Computed values

When Ti3CoPd2 (space group P4/mmm) is calculated with r2SCAN, the electronic DOS at the Fermi energy is 0.84 per eV per atom. We ran r2SCAN on radium gadolinium iridium oxide (Ra4GdIr3O12) (space group R-3m) and found that its electronic DOS at the Fermi energy is 0.35 per eV per atom.